Simulation summary

HSE06 predicts that TlGeCl$_3$ (Pc, No. 7) has a calculated E$_g$^dir of 3.83 eV.

HSE06 predicts that BeMoN$_2$ (P6$_3$mc, No. 186) has a calculated E$_g$^dir of 1.91 eV and a calculated E$_g$^SOC of 1.67 eV.

HSE06 gives K3NaMgCl6 (R-3c) a calculated E$_g$^dir of 6.71 eV.

HSE06 predicts that AsP$_{14}$S$_2$ (Pc, No. 7) has a calculated E$_g$^dir of 1.08 eV.

HSE06 gives Mo3S7Br4 (R-3m) a calculated E$_g$^dir of 2.94 eV.

HSE06 predicts that Li$_2$CdTiTe$_4$ (I$\bar{4}$2m, No. 121) has a calculated E$_g$^dir of 1.99 eV.

HSE06 gives LiTiSiO$_4$ (Cmcm, No. 63) a calculated E$_g$^dir of 3.15 eV, a calculated density of 3.49 g/cm^3 and an energy relative to competing phases of 5 meV/atom.

HSE06 gives CaCN$_2$ (R$\bar{3}$m, No. 166) a calculated E$_g$^dir of 5.67 eV.